DFT results

tetragonal ditantalum silicide (I4/mcm), free-standing 1.17 nm thick (101) film, 18 atomic layers, both faces Ta-terminated and cut 0.34 Å above the next Si layer, 300 K, current along [010] | DFT (r2SCAN) (remark: not checked against measurements) | ballistic conductance per unit width at E − E_F = -0.2 eV 4.62 G₀/nm | ballistic conductance per unit width at E − E_F = -0.1 eV 4.64 G₀/nm | ballistic conductance per unit width at E − E_F = +0.1 eV 3.77 G₀/nm | ballistic conductance per unit width at E − E_F = +0.2 eV 4.03 G₀/nm
clean TiN(100) surface, surface N atom (bonded to 5 Ti, and to Si of the adsorbate; 0.3 Å above the adsorbate-free surface's top heavy atom) beside intact adsorbed Si(OEt)4, coverage 0.86 per nm² | r²SCAN ΔSCF on r²SCAN+rVV10 geometries (remark: its lab check passed, but had no case like this) | N 1s initial-state shift vs. the substrate line -0.23 eV
one Ir adatom on strained Au(111) (ε_xx = ε_yy = +3%) | r²SCAN+rVV10 (remark: functionals disagree on its spin) | E(hcp) − E(fcc) 0.051 eV
HfF₄ (100), ligand transfer F* + HI → I* + HF, which hands I to a top Hf atom (originally bonded to 6 F), 1.52 nm² cell | transition-state theory on r²SCAN+rVV10 (remark: this method missed its lab check on barriers; a lower path may exist; the products lie above the transition state) | log10(rate/s⁻¹) per free site, from the gas at 1 Torr and 150 °C 1.5 | log10(rate/s⁻¹) per free site, from the gas at 1 Torr and 250 °C 1.6 | log10(rate/s⁻¹) per free site, from the gas at 1 Torr and 350 °C 1.6 | base-10 logarithm of the forward rate constant in s⁻¹ at 150 °C, with the adsorbed state as the initial state 4.6 | base-10 logarithm of the forward rate constant in s⁻¹ at 250 °C, with the adsorbed state as the initial state 6.0 | base-10 logarithm of the forward rate constant in s⁻¹ at 350 °C, with the adsorbed state as the initial state 7.0
a-In–Ga–Zn–O with cation ratio In:Ga:Zn = 3:1:2, O atom (of a hydroxyl; neighbours Zn at 1.92 Å (which has 4 O), Zn at 2.03 Å (5 O), Zn at 2.15 Å (4 O); H at 0.973 Å; 0.97 Å from the defect) at interstitial H (charge +1; as a hydroxyl; nearest metals Zn at 2.4 Å, Zn at 2.5 Å, Zn at 2.7 Å, Zn at 2.8 Å and Ga at 3.1 Å), 1 eV broadening, energy scale calibrated to ZnO's measured peak | LAK with a full core hole on r²SCAN geometries (remark: not checked against measurements; a learned potential made the glass) | O K-edge σ_abs at peak 1 of 2 1.73 Mb | maximum cross-section σ_max of O K-edge absorption peak 2 of 2 0.60 Mb
a-In–Ga–Zn–O with cation ratio In:Ga:Zn = 1:1:4, O atom (neighbours Zn at 1.98 Å (which has 5 O), Zn at 2.02 Å (4 O), Zn at 2.06 Å (4 O), In at 2.08 Å (3 O); 4.28 Å from the defect) at an O vacancy holding one H (charge 0; as H on metal; the missing O was bonded to 1 In and 2 Zn; nearest metals Zn at 1.6 Å, In at 2.1 Å, In at 2.5 Å, Ga at 3.0 Å and Zn at 3.0 Å) | LAK on r²SCAN geometries (remark: a learned potential made the glass; this form is never the stable one in HSE06) | s-orbital spin population in the atom's PAW sphere 0.005 electrons | n_p↑ − n_p↓ within the atomic PAW sphere 0.067 electrons
F on O's site in amorphous In-Ga-Zn oxide (In:Ga:Zn = 2:1:1), at an O site originally bonded to Ga at 1.86 Å, Ga at 1.88 Å, Zn at 2.10 Å, In at 2.14 Å, Fermi level at the conduction band minimum, against ½F2 and ½O2 | hybrid DFT (HSE06) (remark: a learned potential made the glass; not checked against measurements; one site in one model; includes a lasting rearrangement of the glass) | ΔE_f (charge +1) -0.29 eV
bare Ta(110), C atom (in C3H9Si; bonded to 3 H and Si) of the adsorbed product of the step SiHMe3 → SiMe3* + H*, coverage 0.81 per nm² | r²SCAN+rVV10 (remark: the product may have lower forms) | length of the shortest carbon–hydrogen bond 1.09 Å | largest bonded C–H distance 1.10 Å | carbon–silicon bond length 1.89 Å | vertical position with respect to the top non-H surface atom prior to adsorption 3.6 Å